{"compound": "4H-SiC", "space_group": "No. 186", "system": "S(C) defect, 4H polytype, charge +1, spin 1/2, on the hexagonal site of C, about Cs symmetry, nucleus: C with 4 Si at 1.84 to 1.89 Å, 1.84 Å from the atom with the most spin", "method": "HSE06", "¹³C isotropic hyperfine parameter a_iso [MHz]": 36.1, "¹³C anisotropic hyperfine parameter b (A∥ = a + 2b) [MHz]": 0.79, "Voronoi atomic spin population ρ [electrons]": 0.027, "Ns↑ − Ns↓ in the atom's PAW sphere [electrons]": 0.005}